Task: estimate the r2SCAN+rVV10 result for NaAs4O6Br (space group P6/mmm).
Answer: magnetic moment per atom 0.00 μ_B/atom

Q: What does HSE06 give for Ge5Si (space group Imm2, no. 44)?
A: The calculated Eg is 0.96 eV.

Task: estimate the an independent-particle absorption spectrum (r2SCAN+rVV10, shifted to HSE06's gap) result for gallium monoxide (GaO) (space group Pbca, no. 61).
Answer: birefringence (λ = 589 nm) 0.163, 589 nm refractive index 2.06 and calculated offset of the absorption edge above Eg 0.02 eV

Task: estimate the r2SCAN result for BaSrNi2P2 (space group P-3m1) (remark: the magnetic order is undecided).
Answer: maximum on-site magnetic moment 0.09 μ_B, spontaneous magnetization 0.02 T, unsigned degree of spin polarisation at EF 26 % and E(lowest non-FM order) − E(FM) 1 meV per magnetic atom